First-principles data

transition-state theory on r²SCAN+rVV10 (no better than guessing on published processes) predicts that the initial uptake of MoCl5 after the inhibitor 3-hexyne (100 Pa; a layer with a one-molecule gap in each cell wherever it stays) on pristine Mo(110) compared with an amorphous Si3N4 surface carrying 4.3 NH2 and 4.3 NH groups per nm² (precursor pressure of 10 Pa) (remark: this method missed its lab check on sticking probabilities; first steps on ideal surfaces, not a film's selectivity; one patch of a glass that a learned potential made; the slab has a lower form; this approach missed its lab check on selectivity; uptake on Mo(110) may be too high; uptake on Si3N4 may be too high) has a log10 of the uptake rate ratio of Mo(110) to Si3N4 at 250 °C of 0.0, a log10 of the uptake rate ratio of Mo(110) to Si3N4 at 400 °C of 0.1 and a log10 of the uptake rate ratio of Mo(110) to Si3N4 at 550 °C of 0.5.